PdTa2S4Se2 (space group Cm), sheet, 1 layer
functional: DFT (PBEsol)
remark: doubtful
vacuum work function: 5.44 eV

triclinic SbI₃Cl₈ (space group P1̄), selenium dopant on a chlorine site (site 2 of 4), 1 in every 24 substituted
functional: PBE+D3
cell spin magnetic moment: 1.002 Bohr magnetons
highest spin magnetic moment among all atomic sites: 0.421 Bohr magnetons

orthorhombic GaAl₂As₃ (space group Imm2), (100) facet, 10.2 Å slab
functional: DFT (PBE)
ionization potential (IP): 5.20 eV

alpha-NiS (space group P6₃/mmc), (112̄0) facet, 3.4 Å slab
functional: DFT (LDA)
DOS near E_F (about ±0.4 eV): 1.033 states/eV per atom